First-principles data

* orthorhombic thallium copper zirconium telluride Tl2Cu2ZrTe4 (No. 21): r2SCAN electronic permittivity by r2SCAN 10.56